Simulation summary

formula	case	method	remark	BE(Hf 4f7/2) relative to E_vac of the surface prior to adsorption (single-line experimental calibration) [eV]
hydroxylated monoclinic HfO2(-111) slab carrying 2.3 terminal OH groups, 2.3 bridging OH groups and 2.3 H2O molecules per square nanometer of surface	Hf atom (bonded to 4 N, and to O of the surface) of intact adsorbed Hf(NEtMe)4, coverage 0.76 × 10¹⁴ cm⁻²	HSE06 ΔSCF on r2SCAN+rVV10 geometries	its lab check passed, but had no case like this; its calibration, in a metal, may not carry over; at best metastable, as a reacted form is lower; a bond of the surface opens; less sure for a transition metal in a compound	20.20